Calculated properties

We ran HSE06 on r2SCAN geometries on an O atom (bonded to 1 In and 3 Zn; 2.84 Å from the defect) at an O vacancy holding one H (charge +1; as H on metal; the missing O was bonded to 1 In, 1 Ga and 2 Zn; nearest metals Zn at 1.6 Å, In at 2.2 Å, Zn at 2.6 Å, Ga at 3.1 Å and In at 3.4 Å) in amorphous InGaZnO4 (cooled at 270 K/ps) (remark: such values missed their lab check; a learned potential made the glass; includes a lasting rearrangement of the glass) and found that its NQCC C_Q for ¹⁷O is 2.38 MHz.